Simulation summary

formula; space group; case; theory; remark; result
La4ScIn3O12; P-1; -; PBE; doubtful; orientationally averaged effective hole mass (harmonic average) 2.977 mₑ
IrNi2Cu; Pmmm; -; PET-OMat-S (machine-learned potential); -; cell volume per atom 12 Å³ per atom
Ba10InAl10Bi; Pmm2; Y dopant on a Ba site (Y_Ba) (next to 6 Al, 7 Ba, 2 Bi and 1 In), with 5% yttrium; PBEsol; -; mean density of states in a window of roughly ±0.4 eV centred on EF 0.550 states/eV per atom
CdCl2-type magnesium chloride; -; neutral O interstitial defect (O_i), 36-atom supercell at +2% equibiaxial strain parallel to (0001), Cl-rich growth conditions; SevenNet-l3i5 (machine-learned potential); doubtful: it includes the strain energy of another functional's geometry; formation energy 0.8 eV
Ti2AlCu; P4/mmm; -; PBEsol; -; mean density of states in a window of roughly ±0.4 eV centred on EF 0.933 states/eV per atom
Al3P2As; P3m1; Ge dopant on an As site (Ge_As), 1/4 substitution; PBE+D3(BJ); doubtful: the moment doesn't fit the electron count, so bands are partly filled on this k-mesh; "net spin magnetic moment per cell 0.555 μB; largest atomic spin magnetic moment 0.249 μB"
AgNiAl; I4mm; Co dopant on a Ni site (Co_Ni), 1/9 substitution; PBEsol; -; "mean density of states in a window of roughly ±0.4 eV centred on EF 0.440 states/eV per atom; spin polarization ratio near the Fermi energy -4.41 %; net spin magnetic moment per cell 0.546 μB; largest atomic spin magnetic moment 0.499 μB"
Rb6PAs; P-6m2; (11-20)-oriented surface, thickness t = 15.3 Å; PBE; -; calculated E_gap 0.0 eV
Sr2ZrTiO6; I4/m; (100) surface, 11.1 Å film; r2SCAN+D3(BJ)-ATM; -; surface energy 1.4 J m-2
Ti2AlN; P63/mmc; -; r2SCAN; -; mean density of states in a window of roughly ±0.4 eV centred on EF 0.433 states/eV per atom
Ga2Al3P2As3; Cm; (010)-oriented surface, thickness t = 7.9 Å; PBE+D3; doubtful: it includes the strain energy of another functional's geometry; surface energy 0.9 J m-2
GaAl4As5; Imm2; -; PBE; -; calculated minimum direct band gap 1.590 eV
Mg2Ni3Ga; R-3m; neutral Ga vacancy (V_Ga), 24-atom host supercell; vdW-DF-cx; -; mean density of states in a window of roughly ±0.4 eV centred on EF 0.674 states/eV per atom
HfTi2N3; P2/m; C substituting for N (site 2 of 4), 16.7% C; WC; -; mean density of states in a window of roughly ±0.4 eV centred on EF 0.393 states/eV per atom
orthorhombic LaScO3; Pnma; (001) surface, 5.7 Å film; PBE; -; "average distance from each atom to its closest neighbor 2.103 Å; height difference between the highest and lowest nuclei in the film 4.593 Å; separation of the closest pair of atoms 2.005 Å"
SnGeS2Se2; Cm; -; HSE06@PBE; -; calculated minimum direct band gap 0.932 eV
Ga5AlAsSb5; Cm; -; PET-OMat-S (machine-learned potential); -; bulk modulus K 46 GPa
MgLuYAl; F-43m; (110)-oriented surface, thickness t = 10.2 Å; PBEsol; -; "average distance from each atom to its closest neighbor 3.080 Å; height difference between the highest and lowest nuclei in the film 8.280 Å; separation of the closest pair of atoms 3.046 Å"
GeSi2N4; P21/m; (010) surface, 4.4 Å film; LDA; -; calculated minimum direct band gap 0.748 eV
Ga5NP3As; Imm2; (100)-oriented surface, thickness t = 3.8 Å; optB88-vdW; -; ionization potential (IP) 5.2 eV
Sn3Si5GeC9; P31m; -; PBE+SOC; doubtful: it includes the strain energy of another functional's geometry; ΔE_mix vs. P3m1 SnSi2C3 and P3m1 SnGe2C3 -0.477 meV/atom
HfScGaAl; Imma; -; PBE; -; cell volume per atom 19 Å³ per atom
In4NAs3; R3m; (11-20)-oriented surface, thickness t = 6.1 Å; r2SCAN; doubtful: it includes the strain energy of another functional's geometry; surface energy 0.5 J m-2
GaAlP2; P3m1; (11-20)-oriented surface, thickness t = 7.7 Å; rSCAN; -; ionization potential (IP) 6.0 eV